DFT results

Within PBEsol, the Σ7 (21-30)[0001] symmetric tilt grain boundary in hcp Ru (boundary-normal tension at 0 K under lateral constraint, 54-site bicrystal cell (narrowest 4.3 Å across), GB-to-GB distance 12 Å) (remark: not checked against measurements) is found to have a (σ_max − σ_max,bulk)/σ_max,bulk, bulk pulled the same way in its primitive cell of -31.5 %.